BEEF-vdW on rev-vdW-DF2 geometries gives an ordered monolayer of the phosphonic acid C12H27O3P (R-PO(OH)2 → RPO3H* + ½ H2, R = dodecyl) on bare Al(111) (3.63 molecules per nm², 1 per cell) (remark: not checked against measurements) a work function Φ of the uncoated substrate of 4.29 eV. rev-vdW-DF2 gives an ordered monolayer of the carboxylic acid C9H18O2 (R-COOH → RCOO* + ½ H2, R = octyl) on pristine (110) facet of Nb (5.21 × 10¹⁴ molecules/cm², 2 per cell) (remark: not checked against measurements) a work function Φ of the uncoated substrate of 4.69 eV. rev-vdW-DF2 predicts that an ordered monolayer of the thiol C10H5F17S (R-SH → RS* + ½ H2, R = 1H,1H,2H,2H-perfluorodecyl) on pristine (0001) facet of Ti (3.37 × 10¹⁴ molecules/cm², 1 per cell) (remark: not checked against measurements; r2SCAN+rVV10's magnetism here may be an artefact) has a work function Φ of the uncoated substrate of 4.58 eV. rev-vdW-DF2 predicts that an ordered monolayer of the thiol C11H24OS (R-SH → RS* + ½ H2, R = 11-hydroxyundecyl) on bare Ag(111) (3.97 molecules per nm², 2 per cell) (remark: not checked against measurements) has a work function Φ of the uncoated substrate of 4.80 eV. optB88-vdW on rev-vdW-DF2 geometries gives an ordered monolayer of the alcohol C10H5F17O (R-OH → RO* + ½ H2, R = 1H,1H,2H,2H-perfluorodecyl) on bare (110)-oriented RuAl surface (2.28 × 10¹⁴ molecules/cm², 2 per cell) (remark: not checked against measurements; r2SCAN+rVV10's magnetism here may be an artefact; noisy by about 0.05 eV) a work function Φ of the uncoated substrate of 4.93 eV. optB88-vdW on rev-vdW-DF2 geometries predicts that an ordered monolayer of the carboxylic acid C8H8O2 (R-COOH → RCOO* + ½ H2, R = benzyl) on bare (110)-oriented NiAl surface (4.33 × 10¹⁴ molecules/cm², 2 per cell) (remark: not checked against measurements; noisy by about 0.05 eV) has a work function Φ of the uncoated substrate of 4.88 eV. optB88-vdW on rev-vdW-DF2 geometries predicts that an ordered monolayer of the carboxylic acid C12H24O3 (R-COOH → RCOO* + ½ H2, R = 11-hydroxyundecyl) on pristine (110) facet of Ta (5.21 × 10¹⁴ molecules/cm², 2 per cell) (remark: not checked against measurements; noisy by about 0.05 eV) has a work function Φ of the uncoated substrate of 4.99 eV. optB88-vdW on rev-vdW-DF2 geometries gives an ordered monolayer of the thiol C8H18S (R-SH → RS* + ½ H2, R = octyl) on bare θ-TaN(0001), ending in Ta (4.48 × 10¹⁴ molecules/cm², 1 per cell) (remark: not checked against measurements; noisy by about 0.05 eV) a work function Φ of the uncoated substrate of 5.27 eV. BEEF-vdW on rev-vdW-DF2 geometries gives an ordered monolayer of the carboxylic acid C12H24O2 (R-COOH → RCOO* + ½ H2, R = undecyl) on pristine (111) facet of Ir (4.49 × 10¹⁴ molecules/cm², 2 per cell) (remark: not checked against measurements) a work function Φ of the uncoated substrate of 5.72 eV. rev-vdW-DF2 gives an ordered monolayer of the carboxylic acid C7H6O2 (R-COOH → RCOO* + H*, R = phenyl, H* on a surface anion) on bare (110)-oriented RuO₂ surface (3.4 × 10¹⁴ molecules/cm², 2 per cell) (remark: not checked against measurements; r2SCAN+rVV10's magnetism here may be an artefact) a work function Φ of the uncoated substrate of 5.68 eV. optB88-vdW on rev-vdW-DF2 geometries predicts that an ordered monolayer of the thiol C2H6S (R-SH → RS* + ½ H2, R = ethyl) on pristine (111) facet of Rh (5.36 × 10¹⁴ molecules/cm², 1 per cell) (remark: not checked against measurements; noisy by about 0.05 eV) has a work function Φ of the uncoated substrate of 5.46 eV. optB88-vdW on rev-vdW-DF2 geometries gives an ordered monolayer of the thiol C11H25NS (R-SH → RS* + ½ H2, R = 11-aminoundecyl) on pristine (0001) facet of Co (3.81 × 10¹⁴ molecules/cm², 1 per cell) (remark: not checked against measurements; noisy by about 0.05 eV) a work function Φ of the uncoated substrate of 5.23 eV. rev-vdW-DF2 gives an ordered monolayer of the amine C18H39N (R-NH2 → RNH2*, R = octadecyl) on bare Cu(110) (5.58 molecules per nm², 1 per cell) (remark: not checked against measurements) a work function Φ of the uncoated substrate of 4.72 eV. BEEF-vdW on rev-vdW-DF2 geometries predicts that an ordered monolayer of the amine C4H11N (R-NH2 → RNH2*, R = butyl) on pristine (111) facet of Au (5.49 × 10¹⁴ molecules/cm², 2 per cell) (remark: not checked against measurements; without the herringbone reconstruction) has a work function Φ of the uncoated substrate of 5.37 eV. r2SCAN+rVV10 on rev-vdW-DF2 geometries predicts that an ordered monolayer of the amine C6H7N (R-NH2 → RNH2*, R = phenyl) on pristine (0001) facet of Re (3.81 × 10¹⁴ molecules/cm², 2 per cell) (remark: not checked against measurements) has a work function Φ of the uncoated substrate of 5.18 eV. optB88-vdW on rev-vdW-DF2 geometries gives an ordered monolayer of the alcohol C4H10O (R-OH → RO* + ½ H2, R = butyl) on pristine (111) facet of Pt (5 × 10¹⁴ molecules/cm², 1 per cell) (remark: not checked against measurements; noisy by about 0.05 eV) a work function Φ of the uncoated substrate of 6.01 eV.